First-principles data

[r2SCAN+rVV10 shifted to the HSE06 gap] orthorhombic I (Cmce): theoretical onset above band gap = 0.44 eV, onset of direct absorption at 10 per μm = 2.16 eV, direct absorption at 589 nm = 0.80 per μm, efficiency of an ideal solar cell 0.5 μm thick by direct absorption = 15.6 %
[r2SCAN+rVV10] K2Sc2Sb2S (I4/mmm): states at the Fermi level = 0.18 per eV per atom
[DFT-r2SCAN] BaPdGe2 (Cmcm): interband ε2 (0.5 eV) = 44, interband ε2 (0.75 eV) = 31, interband ε2 (1 eV) = 19, interband ε2 (1.25 eV) = 16, interband ε2 (1.5 eV) = 13, interband ε2 (2 eV) = 11
[DFT-r2SCAN] CaCoGa4 (Pmma): unscreened plasma energy of free electrons = 3.67 eV, least unscreened plasma energy over polarisations = 3.16 eV, lowest plasmon = 14.28 eV, sunlight absorbed by an opaque piece = 43 %, daylight through a 10 nm film = 15 %, width of hyperbolic range = 0.00 eV
[r2SCAN+U] Fe2AlO4 (I-4m2): distance to the next valence band of its spin = 0.00 eV
[DFT-r2SCAN] La3Pd2Zn4 (C2/m): width of hyperbolic range = 0.00 eV, mean interband ε2 from 800 to 2500 nm = 49
[r2SCAN+rVV10] MgSn2Te3 (Fddd): distance to the next valence band = 0.22 eV
[DFT-r2SCAN] La4PdIn (C2/c): interband ε2 (0.5 eV) = 86, interband ε2 (0.75 eV) = 61, interband ε2 (1 eV) = 51, interband ε2 (1.25 eV) = 38, interband ε2 (1.5 eV) = 28, interband ε2 (2 eV) = 21